Computed values

X2-Sc2SiO5 (C2/c), neutral Si interstitial, 32-atom cell by r2SCAN => maximum host-atom displacement Δr_max 0.720 Å
Cd5Hg2ZnS8 (No. 1), neutral cadmium self-interstitial (Cd_i), simulation box of 32 atoms by HSE06 => maximum host-atom displacement Δr_max 2.630 Å
Rb2MgMnF6 (P4/mmm), neutral Rb interstitial, 30-atom cell by r2SCAN (remark: not the ground state) => maximum host-atom displacement Δr_max 0.724 Å
SrZrGeO5 (No. 15), neutral lithium in an interstitial position (Li_i), simulation box of 32 atoms by r2SCAN => maximum host-atom displacement Δr_max 0.408 Å
BaVAsO6 (No. 149), neutral lithium in an interstitial position (Li_i), simulation box of 27 atoms by r2SCAN => maximum host-atom displacement Δr_max 0.134 Å
Hg2Zn4STe5 (No. 8), neutral zinc monovacancy (V_Zn) (site 4 of 4), simulation box of 36 atoms by r2SCAN => maximum host-atom displacement Δr_max 0.193 Å
In3Ga3AlSb7 (No. 1), neutral indium self-interstitial (In_i), simulation box of 28 atoms by r2SCAN => maximum host-atom displacement Δr_max 2.685 Å
ReAgF6 (No. 148), neutral fluorine self-interstitial (F_i), simulation box of 32 atoms by PBEsol => maximum host-atom displacement Δr_max 1.381 Å
Rb2ZnAsH (No. 11), neutral rubidium monovacancy (V_Rb) (17-fold site), simulation box of 30 atoms by r2SCAN => maximum host-atom displacement Δr_max 0.227 Å
Cd2SnGeAs4 (I-42m), neutral Cu interstitial, 32-atom cell by r2SCAN => maximum host-atom displacement Δr_max 0.102 Å
Y4AlCl5 (No. 2), neutral aluminum self-interstitial (Al_i), simulation box of 30 atoms by r2SCAN => maximum host-atom displacement Δr_max 1.525 Å
Mg4YPt2 (No. 136), neutral magnesium on the yttrium site (Mg_Y), simulation box of 28 atoms by r2SCAN => maximum host-atom displacement Δr_max 0.292 Å
Mg4Sn3 (No. 71), neutral tin self-interstitial (Sn_i), simulation box of 35 atoms by r2SCAN => maximum host-atom displacement Δr_max 1.010 Å
In3NPAs (No. 8), neutral arsenic self-interstitial (As_i), simulation box of 36 atoms by PBEsol => maximum host-atom displacement Δr_max 1.024 Å
Mg5Zn2In (Fmmm), neutral O interstitial, 32-atom cell by r2SCAN => maximum host-atom displacement Δr_max 0.209 Å
La3ScSn12 (No. 123), neutral nitrogen in an interstitial position (N_i), simulation box of 32 atoms by r2SCAN => maximum host-atom displacement Δr_max 0.312 Å
GaAl7N7As (Pm), neutral Al interstitial, 32-atom cell by r2SCAN => maximum host-atom displacement Δr_max 0.677 Å
double perovskite Ba2EuNbO6 (No. 87), neutral oxygen monovacancy (V_O) (4-fold site), simulation box of 30 atoms by PBEsol => maximum host-atom displacement Δr_max 0.609 Å
stillwellite-type LaBSiO5 (No. 144), neutral copper in an interstitial position (Cu_i), simulation box of 24 atoms by HSE06 => maximum host-atom displacement Δr_max 1.115 Å
RhCo2Pt (No. 123), neutral hydrogen in an interstitial position (H_i), simulation box of 32 atoms by r2SCAN => maximum host-atom displacement Δr_max 0.063 Å
InAl5As6 (No. 1), neutral oxygen in an interstitial position (O_i), simulation box of 36 atoms by r2SCAN => maximum host-atom displacement Δr_max 0.550 Å
Hf3Ti2In3 (P63/mcm), neutral Ne interstitial, 32-atom cell by r2SCAN => maximum host-atom displacement Δr_max 0.310 Å
In3GaSb4 (No. 115), neutral antimony self-interstitial (Sb_i), simulation box of 32 atoms by r2SCAN => maximum host-atom displacement Δr_max 2.245 Å
Ba3Zr2TiO9 (No. 164), neutral barium self-interstitial (Ba_i), simulation box of 30 atoms by r2SCAN => maximum host-atom displacement Δr_max 1.310 Å